DFT results

Experiment gives unstrained ZnGeP2 (chalcopyrite, I-42d) a smallest direct gap of 2.37 eV (298 K). We ran HSE06@PBE on chalcopyrite ZnGeP$_{2}$ (uniaxially strained by +1% along [001]) and found that its calculated minimum direct energy gap is 2.142 eV.
When BiBa$_{2}$SbO$_{6}$ [R$\bar{3}$] is calculated with HSE06@PBE (remark: doubtful: the step to a band edge, which was taken from another method's bands, may not hold here), the calculated electronic band gap is 2.97 eV.